Calculated properties

| Compound | Theory | Remark | Standard deviation over sites of the energy as a hydroxyl beside two trapped electrons less that as a hydride (charge -1) [eV] |
|---|---|---|---|
| hydrogen interstitial defect in amorphous Ga-Sn-Zn oxide of metal composition Ga:Sn:Zn = 1:2:4 | HSE06 hybrid DFT | a learned potential made the glass; not checked against measurements | 0.43 |